r²SCAN+rVV10 run on zincblende ZnO with 25% Mg cation substitution, 0 GPa, Zn36Mg12O48 quasirandom supercell, single configuration (remark: not checked against measurements) finished: energy above the wurtzite phase = 24.7 meV per formula unit
GGA-PBEsol run on La-doped layered hexagonal Al0.75Sc0.25N (4.17% of cation sites, layers held flat), 0 GPa, Al34Sc12La2N48 quasirandom supercell, single configuration (remark: not checked against measurements) finished: energy above the wurtzite phase = 129.7 meV per formula unit
GGA-PBEsol run on zincblende Ga0.75Sc0.25N with 8.33% In cation substitution, 0 GPa, Ga32Sc12In4N48 quasirandom supercell, single configuration (remark: not checked against measurements) finished: energy above the wurtzite phase = 47.4 meV per formula unit
HSE06 on r²SCAN+rVV10 geometries run on layered hexagonal (held flat) Al0.83Sc0.17N with Y on 12.5% of the cation sites, stress-free, one quasi-random Al34Sc8Y6N48 cell (remark: not checked against measurements) finished: energy above the wurtzite phase = 138.2 meV per formula unit
LDA run on zincblende Ga0.75Sc0.25N with 8.33% B cation substitution, 0 GPa, Ga32Sc12B4N48 quasirandom supercell, single configuration (remark: not checked against measurements) finished: energy above the wurtzite phase = 37.3 meV per formula unit
LDA run on B-doped layered hexagonal GaN (6.25% of cation sites, layers held flat), 0 GPa, Ga45B3N48 quasirandom supercell, single configuration (remark: not checked against measurements) finished: energy above the wurtzite phase = 459.1 meV per formula unit
r²SCAN+rVV10 run on GaN in the flat-layer P6_3/mmc-type hexagonal structure (planarity imposed), with Zn on 33.3% and Nb on 16.7% of cation sites, 0 GPa, Ga24Zn16Nb8N48 quasirandom supercell, single configuration (remark: not checked against measurements) finished: energy above the wurtzite phase = 211.2 meV per formula unit
HSE06 on r²SCAN+rVV10 geometries run on Gd-doped layered hexagonal AlN (25% of cation sites, layers held flat), 0 GPa, Al36Gd12N48 quasirandom supercell, single configuration (remark: not checked against measurements) finished: energy above the wurtzite phase = 272.7 meV per formula unit
LDA run on In-doped layered hexagonal Al0.75Sc0.25N (2.08% of cation sites, layers held flat), 0 GPa, Al35Sc12InN48 quasirandom supercell, single configuration (remark: not checked against measurements) finished: energy above the wurtzite phase = 79.7 meV per formula unit
r²SCAN run on Yb-doped layered hexagonal AlN (33.3% of cation sites, layers held flat), 0 GPa, Al32Yb16N48 quasirandom supercell, single configuration (remark: not checked against measurements) finished: energy above the wurtzite phase = 188.6 meV per formula unit
HSE06 on r²SCAN+rVV10 geometries run on Ti-doped rocksalt Zn0.67Mg0.33O with Ti on 2.08% of cation sites and charge-compensating cation vacancies on 2.08%, 0 GPa, Zn30Mg16TiO48 quasirandom supercell, single configuration (remark: the same calculation in r2SCAN+rVV10 missed its lab check) finished: energy above the wurtzite phase = 79.5 meV per formula unit
r²SCAN+rVV10 run on zinc blende Ga0.75Sc0.25N with In on 2.08% of the cation sites, stress-free, one quasi-random Ga35Sc12InN48 cell (remark: not checked against measurements) finished: energy above the wurtzite phase = 53.3 meV per formula unit
GGA-PBEsol run on layered hexagonal (held flat) Al0.75Sc0.25N with Mg on 6.25% of the cation sites and compensating vacancies on 2.08% of the N sites, stress-free, one quasi-random Al33Sc12Mg3N47 cell (remark: not checked against measurements) finished: energy above the wurtzite phase = 48.3 meV per formula unit
r²SCAN run on rock salt Al0.83Sc0.17N with compensating vacancies on 2.08% of the cation sites and compensating vacancies on 2.08% of the N sites, 0 GPa, Al39Sc8N47 quasirandom supercell, single configuration (remark: the same calculation in r2SCAN+rVV10 missed its lab check) finished: energy above the wurtzite phase = 196.6 meV per formula unit
GGA-PBEsol run on rock salt GaN with Zn on 4.17% of the cation sites and Hf on 4.17% of the cation sites, stress-free, one quasi-random Ga44Zn2Hf2N48 cell (remark: the same calculation in r2SCAN+rVV10 missed its lab check) finished: energy above the wurtzite phase = 767.7 meV per formula unit
r²SCAN+rVV10 run on rock salt AlN with B on 8.33% of the cation sites, stress-free, one quasi-random Al44B4N48 cell (remark: this method missed its lab check) finished: energy above the wurtzite phase = 388.7 meV per formula unit
LDA run on Zn-doped rocksalt AlN with 6.25% cation substitution and charge-compensating vacancies on 2.08% of the nitrogen sites, 0 GPa, Al45Zn3N47 quasirandom supercell, single configuration (remark: the same calculation in r2SCAN+rVV10 missed its lab check) finished: energy above the wurtzite phase = 187.6 meV per formula unit
GGA-PBEsol run on B3 (zinc blende) GaN containing 6.25 at.% substitutional Ca (cation-site basis) and 2.08% compensating V_N (N-site basis), 0 GPa, Ga45Ca3N47 quasirandom supercell, single configuration (remark: not checked against measurements) finished: energy above the wurtzite phase = 19.9 meV per formula unit
HSE06 on r²SCAN+rVV10 geometries run on zinc blende Ga0.75Sc0.25N with In on 12.5% of the cation sites, stress-free, one quasi-random Ga30Sc12In6N48 cell (remark: not checked against measurements) finished: energy above the wurtzite phase = 55.0 meV per formula unit
r²SCAN+rVV10 run on Gd-doped layered hexagonal Al0.83Sc0.17N (16.7% of cation sites, layers held flat), 0 GPa, Al32Sc8Gd8N48 quasirandom supercell, single configuration (remark: not checked against measurements) finished: energy above the wurtzite phase = 175.1 meV per formula unit
r²SCAN run on GaN in the flat-layer P6_3/mmc-type hexagonal structure (planarity imposed), with Mg on 25% and Ta on 12.5% of cation sites, 0 GPa, Ga30Mg12Ta6N48 quasirandom supercell, single configuration (remark: not checked against measurements) finished: energy above the wurtzite phase = 222.2 meV per formula unit
GGA-PBEsol run on layered hexagonal (held flat) ZnO with Li on 8.33% of the cation sites and Ga on 8.33% of the cation sites, stress-free, one quasi-random Zn40Li4Ga4O48 cell (remark: not checked against measurements) finished: energy above the wurtzite phase = 84.1 meV per formula unit
r²SCAN+rVV10 run on In-doped layered hexagonal Al0.67Sc0.33N (16.7% of cation sites, layers held flat), 0 GPa, Al24Sc16In8N48 quasirandom supercell, single configuration (remark: not checked against measurements) finished: energy above the wurtzite phase = 122.0 meV per formula unit
r²SCAN run on sphalerite-structure GaN:(Zn,Si) with 16.7 at.% Zn and 16.7 at.% Si relative to all cations, 0 GPa, Ga32Zn8Si8N48 quasirandom supercell, single configuration (remark: not checked against measurements) finished: energy above the wurtzite phase = -15.8 meV per formula unit
LDA run on Al0.75Sc0.25N in the NaCl (B1) structure containing 4.17% indium on the metal sites, 0 GPa, Al34Sc12In2N48 quasirandom supercell, single configuration (remark: the same calculation in r2SCAN+rVV10 missed its lab check) finished: energy above the wurtzite phase = 100.1 meV per formula unit
GGA-PBEsol run on zinc blende GaN with Y on 25% of the cation sites, stress-free, one quasi-random Ga36Y12N48 cell (remark: not checked against measurements) finished: energy above the wurtzite phase = 71.3 meV per formula unit
r²SCAN+rVV10 run on layered hexagonal (held flat) GaN with B on 8.33% of the cation sites, stress-free, one quasi-random Ga44B4N48 cell (remark: not checked against measurements) finished: energy above the wurtzite phase = 437.3 meV per formula unit
HSE06 on r²SCAN+rVV10 geometries run on layered hexagonal Al0.75Sc0.25N (layers constrained to be planar) doped with 12.5% Mg on the cation sublattice and charge-compensated by 4.17% vacancies on the N sublattice, 0 GPa, Al30Sc12Mg6N46 quasirandom supercell, single configuration (remark: not checked against measurements) finished: energy above the wurtzite phase = 45.9 meV per formula unit
r²SCAN+rVV10 run on AlN in the flat-layer P6_3/mmc-type hexagonal structure (planarity imposed), with Li on 4.17% and V on 4.17% of cation sites, 0 GPa, Al44Li2V2N48 quasirandom supercell, single configuration (remark: not checked against measurements) finished: energy above the wurtzite phase = 159.9 meV per formula unit
r²SCAN run on rock salt Al0.67Sc0.33N with Be on 18.8% of the cation sites and compensating vacancies on 6.25% of the N sites, stress-free, one quasi-random Al23Sc16Be9N45 cell (remark: the same calculation in r2SCAN+rVV10 missed its lab check) finished: energy above the wurtzite phase = 109.5 meV per formula unit
LDA run on Cd-doped layered hexagonal ZnO (4.17% of cation sites, layers held flat), 0 GPa, Zn46Cd2O48 quasirandom supercell, single configuration (remark: not checked against measurements) finished: energy above the wurtzite phase = 123.3 meV per formula unit
HSE06 on r²SCAN+rVV10 geometries run on rock salt Al0.67Sc0.33N with Mg on 18.8% of the cation sites and compensating vacancies on 6.25% of the N sites, stress-free, one quasi-random Al23Sc16Mg9N45 cell (remark: the same calculation in r2SCAN+rVV10 missed its lab check) finished: energy above the wurtzite phase = -41.9 meV per formula unit